First-principles data

AlCu2GaO4 (P312) by SevenNet-l3i5 (machine-learned potential) → shear modulus (Hill average) 62.61 GPa, Young's modulus (Hill average) 166.0 GPa, highest zone-centre vibration of the computed cell 738.9 cm⁻¹, energy relative to the P-3m1 order -5.110 meV/atom